Calculated properties

Task: estimate the HSE06 hybrid DFT result for the (010) surface of MgCd3SSe3 in Cm (10.6 Å film).
Answer: ionization potential 6.48 eV